Simulation summary

ordered Hg₀.₅Zn₀.₅Se (#156) by PET-OMat-S (machine-learned potential) (remark: without LO-TO splitting) => highest zone-center phonon 194 cm⁻¹
ordered HfS₀.₅Se₁.₅ (#6) by GLLB-SC => hole mass (harmonic mean over directions) 0.319 m_e
ZrTe5, neutral Te vacancy (next to 4 Te and 2 Zr) in a sheet, 36-atom cell by DFT (PBE) => height between the outermost atoms 5.390 Å, mean outward shift of the defect site's first shell of neighbours -0.080 Å, largest shift of a host atom 0.165 Å
ZrTi2N3 (P-3m1), neutral N vacancy (next to 6 Ti), 24-atom cell by DFT (PBEsol) => density of states within about 0.4 eV of the Fermi level 0.430 states/eV per atom
ordered Sn₀.₅Si₀.₅O₂ (#141) by HSE06 hybrid DFT => calculated band gap 3.72 eV
MnCoFe4O8 (F-43m) by LDA (VWN) => density of states within about 0.4 eV of the Fermi level 0.912 states/eV per atom, spin polarisation near the Fermi level -80.82 %, largest spin moment on one atom 3.719 μB
InGaSbBi (#160) by PET-OMat-S (machine-learned potential) => bulk modulus 35 GPa
Na₂HCl (#12), substitutional sulfur on the chlorine site, biaxial ε∥ = +0.5% in (101̄0) ({211} in cubic indices), 1/9 substitution by PBE+D3(BJ) (remark: doubtful: it includes the strain energy of another functional's geometry) => substitution energy 3.32 eV
α-PbO2-type tin dioxide(001) surface, 7.9-Å-thick slab by DFT-LDA => ionization energy 7.46 eV; vs observed: SnO2 (P42/mnm): ionisation energy 8.6 eV
tetragonal NaTaO3 (P4/mbm) by DFT (PBE) => shear modulus (Hill average) 110.8 GPa, Young's modulus (Hill average) 262.1 GPa, elastic constant C11 227.2 GPa, elastic constant C12 70.17 GPa, elastic constant C13 59.17 GPa, elastic constant C33 457.6 GPa
FeCo₄ (#139) by DFT (PBEsol) => magnetic moment 1.76 μB per atom; vs observed: Fe0.2Co0.8 (alloy): saturation moment per atom 1.95 μB
ZnGaPS (#160), neutral gallium vacancy defect, calculated in a cell of 28 atoms by DFT (PBEsol) => calculated widest gap near the Fermi level 1.464 eV, calculated gap between filled and empty levels 0.000 eV
Ga₂SbBi (#122) by DFT (PBE) => formation energy -0.07 eV per atom
O1-nickel dioxide (#164), 2D sheet, layer count 1 by LDA+U => electron affinity 7.24 eV
Hf₂GeSiO₈ (#5), substitutional niobium on the hafnium site (site 2 of 2), substituted fraction x = 1/4 by r2SCAN meta-GGA => net spin moment of the cell 1 μB, largest spin moment on one atom 0.803 μB
NaLi₄ReO₆ (#5) by DFT (PBEsol) => electron effective mass 1.80 electron masses
SrSi2 (P4132), Pb substituting for Si, 1 in 16 by rev-vdW-DF2 (remark: doubtful: it includes the strain energy of another functional's geometry) => substitution energy 0.96 eV
aluminum thiophosphate(100) surface (#82), 11.1-Å-thick slab by MACE-MPA-0 (machine-learned potential) => surface energy 0.29 J/m²
VBrCl (#8), neutral bromine vacancy defect, calculated in a cell of 36 atoms by optB88-vdW => net spin moment of the cell 1 μB, largest spin moment on one atom 2.880 μB
NaZnP(100) surface (#129), 12.0-Å-thick slab by LAK => electron affinity 2.59 eV
ordered In₀.₅Ga₁.₅O₃ (#146) by GW (G₀W₀@PBE) => calculated band gap 3.70 eV; vs observed: In0.5Ga1.5O3 (alloy): band gap 4.55 eV (PLD film)
TaMo₃S₆Se₂ (#44), neutral selenium vacancy defect, calculated in a cell of 24 atoms by PBE+D3(BJ) => mean outward shift of the defect site's first shell of neighbours -0.037 Å, largest shift of a host atom 0.045 Å
Y2Sc2InGaN6 (C2) by DFT (PBEsol) => calculated band gap 1.06 eV
Fe₅Ni(010) surface (#65), 3.9-Å-thick slab by DFT (PBEsol) => magnetic moment 2.34 μB per atom
indium monotelluride (#160), 2D sheet, 2 ML by PBE+D3(BJ) => hole mass (harmonic mean over directions) 1.084 m_e
In₂AlAs₃ (#119), substitutional tellurium on the arsenic site (next to 2 Al and 2 In), 6.67% Te substitution by DFT-LDA => calculated gap between filled and empty levels 0.000 eV
GaAl2N3 (Cmc21), neutral Ga-on-Al antisite (site 2 of 2), 48-atom cell, from the pure elements by PET-OMAD-S (machine-learned potential) => formation energy 1.78 eV
B2 LiAg by DFT (PBEsol) (remark: doubtful: the cell and its end members may not have kept one structure) => energy of mixing from Li and Ag in the Im-3m structure -198.1 meV/atom
Al4PAs3 (Cm) by PBE+D3 => volume 22.4 Å³ per atom
Ge5As3 (Pm-3m), neutral Ge vacancy (next to 6 Ge), 32-atom cell by DFT (PBE) => mean outward shift of the defect site's first shell of neighbours 0.151 Å, largest shift of a host atom 0.151 Å
ScSbSTe₂ (#160), 2D sheet, 3 ML by LDA (VWN) (remark: doubtful: it includes the strain energy of another functional's geometry) => cleavage energy 0.70 J/m²
MoO2Br2, sheet by DFT (PBEsol) => ionization energy 6.98 eV